{"compound": "CoRhPt6", "space_group": "P4/mmm", "method": "DFT (r2SCAN)", "magnetisation [T]": 0.55, "spin polarisation at Fermi level [%]": -28}